Simulation summary

[r²SCAN+rVV10] C₆H₁₀N₈O₅ (space group P1̄): theoretical direct gap Eg^dir = 3.61 eV
[GW (G0W0@r²SCAN)] ZrHfO₄ (space group P2₁/c): theoretical direct gap Eg^dir = 5.90 eV, quasi-particle pole strength at the valence band top = 0.77, quasiparticle residue at the bottom of the conduction band = 0.82, theoretical band gap including spin-orbit coupling = 5.88 eV, theoretical direct band gap with SOC = 5.88 eV
[HSE] Ag2Cu2TiS4 (space group I-42m): theoretical direct gap Eg^dir = 2.77 eV, theoretical band gap including spin-orbit coupling = 2.48 eV
[GW (G0W0@r²SCAN)] SnGe2O6 (space group C2/c): theoretical direct gap Eg^dir = 5.31 eV, quasi-particle pole strength at the valence band top = 0.78, quasiparticle residue at the bottom of the conduction band = 0.84, theoretical band gap including spin-orbit coupling = 5.16 eV, theoretical direct band gap with SOC = 5.31 eV
[HSE] NpCeLi₂F₈ (space group I4̄): theoretical direct gap Eg^dir = 3.81 eV
[HSE] ReRbCsO₄ (space group I4̄): theoretical direct gap Eg^dir = 2.24 eV
[HSE] C16H20CoO10 (space group P-1): theoretical direct gap Eg^dir = 3.80 eV
[HSE] AgYbFr₂Cl₆ (space group Fm3̄m): theoretical direct gap Eg^dir = 2.61 eV
[HSE] VKAsI₆ (space group P312): theoretical direct gap Eg^dir = 2.60 eV, theoretical band gap including spin-orbit coupling = 2.43 eV
[r²SCAN+rVV10] C₂₁H₁₄ClNO (space group P1̄): theoretical direct gap Eg^dir = 2.75 eV
[HSE] MgY₄Se₇ (space group Cm): theoretical direct gap Eg^dir = 1.88 eV, theoretical band gap including spin-orbit coupling = 1.32 eV
[HSE] C₃₄H₂₈O₁₆ (space group P1̄): theoretical direct gap Eg^dir = 1.63 eV, theoretical band gap including spin-orbit coupling = 1.63 eV
[HSE] C₁₀H₁₆Cl₂Si₂ (space group P2₁/c): theoretical direct gap Eg^dir = 5.30 eV, theoretical band gap including spin-orbit coupling = 5.30 eV
[HSE] KVO(SO4)2 (space group P212121): theoretical direct gap Eg^dir = 3.22 eV, theoretical band gap including spin-orbit coupling = 3.22 eV
[HSE] HfCa₂O₄ (space group Pbca): theoretical direct gap Eg^dir = 6.16 eV, theoretical band gap including spin-orbit coupling = 6.06 eV, theoretical direct band gap with SOC = 6.12 eV
[HSE] KSnVO5 (space group C2/c): theoretical direct gap Eg^dir = 3.84 eV, theoretical band gap including spin-orbit coupling = 3.81 eV, theoretical direct band gap with SOC = 3.84 eV